r2SCAN+rVV10 gives AsTeSe(51-2) surface (C2/m, no. 12) (As (out of AsTeSe) termination above TeSe (out of AsTeSe) and AsTeSe, from the bulk band edges) an ionization potential of 4.61 eV.
r2SCAN+rVV10 on a learned potential's paths predicts that Ge(i) diffusion in hexagonal GST-147 (ion charge: 2, path: the easiest) has a migration barrier of 0.91 eV.
r²SCAN gives the (103) surface of Bi2FeO6 (P42/mnm) (ending in O over 2 O, Bi2Fe, 2 O, O and O) a tensile surface stress averaged over directions of 1.4 N/m.
r2SCAN+rVV10 with HSE06 band edges gives a N substitutional on Se (NSe) in Sb4Se3S3 (Pmc21, no. 26) (2a position (0, 0.05, 0.69), optimal growth conditions for forming this defect) (remark: further charges may be stable) a formation energy with Fermi level at valence band top (charge +3) of 2.12 eV, a formation energy with Fermi level at valence band top (charge +2) of 2.93 eV, a formation energy with Fermi level at valence band top (charge +1) of 3.47 eV and a formation energy with Fermi level at valence band top (charge -1) of 3.02 eV.
r2SCAN with HSE06 band edges predicts that Cl on O's site in BaMo3O10 (P21/c) (site 4e at 0.43 0.64 0.92) (remark: further charges may be stable) has a transition level above valence band (+1/0) of 3.16 eV and a transition level below conduction band (+1/0) of 0.60 eV.
r²SCAN predicts that AlZn2AgS4 (I-42m, no. 121) has a nearest neighbours (Al–S) of 2.26 Å, a nearest neighbours (Zn–S) of 2.35 Å and a nearest neighbours (Ag–S) of 2.52 Å.
r²SCAN predicts that the (111) surface of V6SiSb (Pm-3) (ending in Si over 3 V) has a work function of 4.16 eV.
r²SCAN gives brannerite-type copper metavanadate(010) surface (C2/m, no. 12) (a half layer of CuV2O6 termination above CuV2O6) a moment within spheres of topmost atoms (Cu) of 0.63 μB.
HSE06 gives an interstitial Ru atom (Ru(i)) in α-aluminum fluoride (remark: further charges may be stable) a zero phonon line (hole capture at charge +1) of 5.26 eV, a relaxation energy (hole capture at charge +1) of 2.32 eV, a mean phonon energy (hole capture at charge +1) of 56 meV, a lower bound on the Huang Rhys factor (hole capture at charge +1) of 41.1, a classical barrier to nonradiative capture (hole capture at charge +1) of 0.93 eV and an emission peak if radiative (hole capture at charge +1) of 2.94 eV.
r2SCAN with HSE06 band edges gives a F substitutional on O (FO) in Ti7LiCs3O16 (P1, no. 1) (1a position (0.15, 0.44, 0.23), optimal growth conditions for forming this defect) (remark: further charges may be stable; Its formation energy is below zero at every Fermi level, so either the crystal takes up this defect in bulk, or a competing phase that would limit it isn't listed) a formation energy with Fermi level at valence band top (charge +1) of -3.85 eV and a formation energy with Fermi level at valence band top (charge 0) of -0.17 eV.
r²SCAN predicts that NbTiBa2O6(100) surface (Fm-3m, no. 225) (a half layer of Ba2O2 termination above TiNbO4) has an outer atoms move out from slab middle (Ba) of -0.14 Å and an outer atoms move out from slab middle (O) of -0.02 Å.
r²SCAN predicts that a random substitutional alloy of Cu2Hg0.75Fe0.25SiS4 (Pmn21, no. 31) has a mean nearest neighbour distances (Hg–S) of 2.57 Å and a mean nearest neighbour distances (Fe–S) of 2.36 Å.
r²SCAN predicts that lithium orthotantalate(110) surface (Pmn21, no. 31) (Li termination above O and Li) has an outer atoms move out from slab middle (Li) of -0.17 Å.
r²SCAN gives Zr2CoS4(40-1) surface (Cm, no. 8) (2 S termination above 2 Zr, from the bulk band edges) an electron affinity of 4.84 eV.
HSE06 gives Ba3Ge2B6O16(011) surface (P-1, no. 2) (O termination above O and B, from the bulk band edges) an electron affinity of 1.29 eV.
r2SCAN+U gives a (01-12)-oriented surface of eskolaite (chromia) (O termination above Cr) a surface energy of 1.65 J/m².